Calculated properties

| Formula | Space group | measured | Method | Remark | Highest Γ-point phonon frequency [cm⁻¹] |
|---|---|---|---|---|---|
| HfGe | Fm-3m | - | DFT (r2SCAN) | without LO-TO splitting | 222 |
| LiCoAs | P4/nmm, No. 129 | - | DFT (r2SCAN) | without LO-TO splitting | 346 |
| CuMgVO4 | Cmcm, No. 63 | - | DFT (r2SCAN) | without LO-TO splitting | 853 |
| Ca3Fe2Ge3O12 | Ia-3d | - | r2SCAN+U | without LO-TO splitting | 819 |
| La2NiO4 | Cmce | - | PBEsol+U | without LO-TO splitting | 687 |
| CsMnCl3 (caesium manganese chloride) | R-3m, No. 166 | - | r2SCAN+U+rVV10 | without LO-TO splitting | 293 |
| Ho3Cu3Sb4 | I-43d, No. 220 | - | DFT (r2SCAN) | without LO-TO splitting | 211 |
| SrF2 (strontium difluoride) | P-62m, No. 189 | SrF2 (fluorite, Fm-3m): highest zone-centre phonon 383 cm⁻¹ (300 K) | DFT (r2SCAN) | without LO-TO splitting | 392 |